the reaction CH3CH(CH3)OH* → CH3CH(CH2)OH* + H* on Ru(0001) precovered with 1.3 dmbd per nm², 1.59 nm² cell, dmbd: 2,3-dimethylbutadiene by rev-vdW-DF2 (remark: this method missed its lab check on clean surfaces' barriers; any barrier to entering the layer is left out) → energy of the transition state relative to the gas-phase reactant -0.04 eV